{"compound": "Pr(HPO3)(H2PO2)·2H2O (010) surface", "space_group": "P212121, No. 19", "system": "top layer HO, then H, from the bulk band edges", "method": "HSE06 hybrid DFT", "remark": "4f levels left out", "CBM depth below vacuum [eV]": 0.96}